Formula & System & Method & Remark & log10 of the net turnover frequency in s⁻¹ at 150 °C, neglecting competing reactions & log10 of the net turnover frequency in s⁻¹ at 250 °C, neglecting competing reactions & log10 of the net turnover frequency in s⁻¹ at 350 °C, neglecting competing reactions & log10 of the net turnover frequency in s⁻¹ at 450 °C, neglecting competing reactions \\
\hline
amorphous SiO$_2$ with a methylated surface, used as a model of SiOCH, having 2.8 Si-CH$_3$ and 1.4 OH per square nanometer & reaction OH* + EtOH → OEt* + H2O (EtOH = ethanol), 1.45 nm² periodic slab, gas held at 10 Pa & transition-state theory on optB88-vdW//r2SCAN+rVV10 & r2SCAN+rVV10 missed its lab check on sticking probabilities; one patch of a glass that a learned potential made; the slab may have a lower form; with estimated vibrations & -5.5 & -4.6 & -3.9 & -3.4 \\